DFT results

[r2SCAN on r2SCAN+rVV10 geometries] SiO2(101) (α-cristobalite, single SiOH: 4.9 nm⁻²), surface O atom (bonded to Si; accepting an H bond from N, accepting an H bond from O; 0.4 Å below the adsorbate-free surface's top heavy atom) beside reacted Sn(iPr)(NMe2)3 (turned into C9H27N3Sn (with H2 from the slab, on O)), coverage 0.61 × 10¹⁴ cm⁻² (remark: other products may be lower): initial-state Bader charge of O (no core hole) = -1.54 e, QTAIM charge of O in the presence of the core hole, including the hole's charge = -0.86 e
[PBEsol + Landauer transport] interstitial F at the (011) twin boundary in C54 TiSi2, 0.88 solute atoms per nm², with a the shortest axis and c the longest (remark: the same calculation in r2SCAN missed its lab check on pure metals' clean boundaries): segregation-induced change in GB specific resistance = 0.284 fΩ m², AR = 1.06 fΩ m², mean electron reflection probability = 39.4 %, Landauer conductance divided by cross-sectional area = 0.3707 ×10¹⁵ S/m²